According to DFT (r2SCAN), CaNi2In2 (space group C2/m) has a C11 of 92.3 GPa, a C12 of 56.5 GPa, a C13 of 56.0 GPa, a C22 of 93.3 GPa, a C23 of 52.6 GPa and a C33 of 133 GPa. According to DFT (r2SCAN), WB2 (space group Pmmn) has a C44 of 329 GPa, a C55 of 206 GPa and a C66 of 258 GPa. At the DFT (r2SCAN) level, CaMgAuIn (space group Cmc2_1) shows a C44 of 24.9 GPa, a C55 of 46.4 GPa and a C66 of 29.6 GPa. According to r²SCAN+U, tavorite-type V(PO4)F has a C46 of -8.0 GPa. According to r²SCAN+rVV10, monoclinic CsSnCl3 (space group P2_1/c) has a C11 of 25.5 GPa, a C12 of 7.0 GPa, a C13 of 9.6 GPa, a C22 of 17.9 GPa, a C23 of 8.5 GPa and a C33 of 20.1 GPa. According to DFT (r2SCAN), CuS2 (space group C2/m) has a C11 of 92.8 GPa, a C12 of 57.5 GPa, a C13 of 71.7 GPa, a C22 of 120 GPa, a C23 of 53.1 GPa and a C33 of 170 GPa. At the r²SCAN+rVV10 level, C4H12F6N10Si (space group P-1) shows a C45 of -5.0 GPa, a C46 of -2.9 GPa and a C56 of 11.3 GPa. According to DFT (r2SCAN), Sr4Pd2Ag5 (space group P2/m) has a C46 of 1.1 GPa.